{"compound": "hafnium platinum sulfide Hf3PtS8", "space_group": "P-3m1, #164", "method": "PET-MAD-S 1.6+D3(BJ) (machine-learned potential)", "shear modulus (Hill average) [GPa]": 26.61, "Young's modulus (Hill average) [GPa]": 65.43, "elastic constant C11 [GPa]": 150.4, "elastic constant C12 [GPa]": 34.15, "elastic constant C13 [GPa]": 11.52, "elastic constant C33 [GPa]": 36.17}
{"compound": "iron cobalt boride FeCo3B4", "space_group": "Pm, #6", "system": "-2.25% [010] uniaxial strain", "method": "DFT-PBEsol", "lattice constant a [Å]": 3.924, "lattice constant b [Å]": 2.958, "lattice constant c [Å]": 5.178, "density [g/cm³]": 7.621, "mean distance to the nearest neighbour [Å]": 1.944, "shortest distance from Fe to its first shell of neighbours [Å]": 2.093}
{"compound": "Sc5GeSeS4", "space_group": "C2/m, #12", "system": "(010)-plane biaxial strain: +3.6%, cell clamped out of plane", "method": "DFT-r2SCAN", "mean distance to the nearest neighbour [Å]": 2.640, "shortest distance from Se to its first shell of neighbours [Å]": 2.703, "longest distance from Se to its first shell of neighbours [Å]": 2.775}
{"compound": "lithium lutetium iron oxide LiLu2FeO6", "space_group": "R-3, #148", "system": "parallel magnetic moments", "method": "DFT-r2SCAN", "volume [Å³/atom]": 10.1}
{"compound": "calcium tantalum oxide Ca2Ta2O7", "space_group": "Fd-3m, #227", "system": "+0.5% [110] uniaxial strain", "method": "DFT-HSE06", "computed smallest direct gap [eV]": 3.761, "energy relative to the unstrained cell [meV/atom]": 0.221, "uniaxial stress, positive in tension [GPa]": 1.338}
{"compound": "Ti2Rh8Zn3InGa2", "space_group": "I4/mmm, #139", "method": "mBEEF", "computed band gap [eV]": 0.00}
{"compound": "InS", "space_group": "P63/mmc", "system": "at 2 GPa", "experiment": "InS (orthorhombic, Pnnm) at ambient pressure: electron mass = 0.4 m_e", "method": "HSE06+D3", "electron effective mass [m_e]": 0.18}
{"compound": "magnesium cadmium zinc telluride MgCd2Zn4Te7", "space_group": "R3m, #160", "system": "(0001)-plane biaxial strain: +1.5%, cell clamped out of plane", "method": "DFT-r2SCAN", "hole mass (harmonic mean over directions) [m_e]": 0.302, "energy relative to the unstrained cell [meV/atom]": 4.067, "mean in-plane stress, positive in tension [GPa]": 1.450}